BCl3 on graphite(0001), undissociated, 0.77 molecules/nm² by r2SCAN+rVV10 => substrate deformation energy E_def,sub 0.00 eV, adsorbate strain energy (distortion/interaction analysis) 0.00 eV, interaction term of the adsorption energy, with adsorbate and surface in their deformed geometries -0.42 eV, nonlocal dispersion contribution to the adsorption energy -0.29 eV, change in zero-point vibrational energy on adsorption 0.01 eV, highest harmonic vibrational frequency of the adsorbate 943 1/cm
amorphous In-Ga-Zn oxide (In:Ga:Zn = 1:3:2), O vacancy holding one H (charge 0; as H on metal; the missing O was bonded to 2 Ga and 1 Zn; nearest metals Ga at 2.0 Å, Zn at 2.0 Å, Ga at 2.1 Å, Ga at 3.4 Å and Zn at 3.9 Å) by HSE06 (remark: not checked against measurements; a learned potential made the glass) => energy with respect to the mean of the two adjacent charge states (positive means this state is never stable) 0.49 eV